Simulation summary

a free-standing (011) film of 8 cation layers cut from polar orthorhombic (Pca21) HfO2, polar axis c, with 2 × (O replaced by 2 F) on each face per 37 Å² cell / r²SCAN+rVV10 (remark: not checked against measurements; includes the effect of the field from its faces' net charge; the bare film is only metastable) / energy change from the bare film (per O replaced by 2 F, taking up HF and giving off H2O, negative if favorable) -2.560 eV